Simulation summary

Task: estimate the r2SCAN result for Li3NbSe2Te2 in Cmm2.
Answer: volume 33 Å³ per atom